We ran r2SCAN on S at the Σ9 (111)/(-1-15)[1-10] asymmetric tilt grain boundary in fcc Cu (one solute atom per 1.00 nm²) (remark: only its sign was checked against measurements) and found that its Rice-Wang change in work of separation per solute atom, solute at its most stable site on either fracture surface (negative if embrittling) is -2.20 eV and its change in work of separation per unit area (solute at its most stable site on either fracture surface) is -0.35 J m⁻².
When MnP-type NiSi with W substituted on Si sites at the (110) twin boundary (one segregated atom for every 0.68 nm² of boundary) is calculated with r2SCAN (remark: not checked against measurements; the fracture surfaces are metastable), the Rice-Wang change in work of separation per solute atom, solute left in its as-cleaved position (negative if embrittling) is 0.64 eV, the work of separation with solute minus that without, per area (solute not moved to another surface site after cleavage) is 0.15 J m⁻² and the surface segregation energy from a substitutional site in bulk NiSi, solute left at its as-cleaved site (negative if bound) is -0.76 eV.
When Si at the coincidence interface of Rh(111) with Si-terminated 3C-SiC(111) (Γ = 1/0.75 atoms/nm², 4:3 interface supercell, twisted by 30°, SiC lattice strained 0.7% and 0.7%) is calculated with RPBE (remark: the same calculation in r2SCAN missed its lab check; an idealized interface, with no sites tried inside the SiC; the conductor would break within itself first; includes a transfer of charge that parted faces wouldn't have), the change in Griffith work of interfacial separation per solute atom (Rice-Wang, negative if embrittling), solute on the SiC fracture surface is 0.31 eV.
When interfacial Ta in the Mo(110)/Si3N4(0001) coincidence interface (beta polymorph of Si3N4) (Γ = 1/1.05 atoms/nm², 15:2 interface supercell, twisted by 19.5°, Si3N4 lattice strained 3.6% and 1.5%) is calculated with RPBE (remark: the same calculation in r2SCAN missed its lab check; an idealized interface, with no sites tried inside the Si3N4; includes a transfer of charge that parted faces wouldn't have), the change in Griffith work of interfacial separation per solute atom (Rice-Wang, negative if embrittling), solute on the Si3N4 fracture surface is 0.80 eV.
When O impurity at the bcc-Mo Σ13(431)[-111] STGB (one segregated atom for every 1.01 nm² of boundary) is calculated with r2SCAN (remark: only its sign was checked against measurements), the Rice-Wang change in work of separation per solute atom, solute at its most stable site on either fracture surface (negative if embrittling) is -1.93 eV and the change in work of separation per unit area (solute at its most stable site on either fracture surface) is -0.31 J m⁻².
When N segregated to the Rh(111)/Ru(0001) coherent interface (0.75 nm² of interface per solute atom, supercell with 1:1 surface cells, rotation angle 0°, in-plane strains in Ru of -0.6% and -0.6%) is calculated with RPBE (remark: the same calculation in r2SCAN missed its lab check; an idealized interface, with no sites tried inside the Ru; the conductor would break within itself first), the free-surface minus interface segregation energy per solute atom (Rice-Wang, negative = embrittling), with the solute on the Ru fracture surface is -2.70 eV.
When Ru segregated at the Σ3 (111)[1-10] symmetric tilt grain boundary in fcc Rh (one segregated atom for every 0.75 nm² of boundary) is calculated with PBEsol (remark: only its sign in r2SCAN was checked against measurements), the Rice-Wang change in work of separation per solute atom, solute left in its as-cleaved position (negative if embrittling) is 0.30 eV.
When interstitial O at the metastable form of the coincidence interface of Al-terminated θ-CuAl2(001) with Ta-terminated WC-type TaN(0001) (Γ = 1/1.08 atoms/nm², 3:15 interface supercell, twisted by 15°, TaN lattice strained 0.1% and -3.7%) is calculated with r2SCAN (remark: this method missed its lab check; an idealized interface, with no sites tried inside the TaN; the clean interface may be only metastable; the host has moments that may be an artifact; the conductor would break within itself first; the fracture surfaces are metastable), the change in Griffith work of interfacial separation per solute atom (Rice-Wang, negative if embrittling), solute on the TaN fracture surface is -1.02 eV and the segregation-induced change in W_sep per unit area (solute staying on the TaN fracture surface) is -0.15 J m⁻².
We ran r2SCAN on interfacial Zn in the Cu(111)/Si3N4(0001) coincidence interface (beta polymorph of Si3N4) (Γ = 1/0.50 atoms/nm², 9:1 interface supercell, twisted by 0°, Si3N4 lattice strained -0.3% and -0.3%) (remark: this method missed its lab check; an idealized interface, with no sites tried inside the Si3N4; the conductor would break within itself first; the fracture surfaces are metastable; includes a transfer of charge that parted faces wouldn't have) and found that its change in Griffith work of interfacial separation per solute atom (Rice-Wang, negative if embrittling), solute on the Si3N4 fracture surface is 0.12 eV and its segregation-induced change in W_sep per unit area (solute staying on the Si3N4 fracture surface) is 0.04 J m⁻².
We ran PBEsol on the As_Si substitutional defect at the (101) twin boundary in C54-type TiSi2 (solute coverage of one atom per 0.80 nm², a < b < c setting) (remark: not checked against measurements) and found that its Rice-Wang change in work of separation per solute atom, solute at its most stable site on either fracture surface (negative if embrittling) is -0.79 eV.
We ran r2SCAN on B at the coincidence interface of Ru(0001) with N-terminated TiN(111) (one solute atom per 1.01 nm², matched at 16:13 surface cells, rotated by 13.9°, TiN strained by 0.3% and 0.3%) (remark: this method missed its lab check; an idealized interface, with no sites tried inside the TiN) and found that its free-surface minus interface segregation energy per solute atom (Rice-Wang, negative = embrittling), with the solute on the Ru fracture surface is -0.46 eV and its Δ(2γ_int), solute on the Ru fracture surface is -0.07 J m⁻².
We ran PBEsol on Al substituting for Mo at the (112)[1-10] symmetric tilt grain boundary in C11b MoSi2 (one solute atom per 0.82 nm²) (remark: not checked against measurements) and found that its Rice-Wang change in work of separation per solute atom, solute at its most stable site on either fracture surface (negative if embrittling) is -1.91 eV.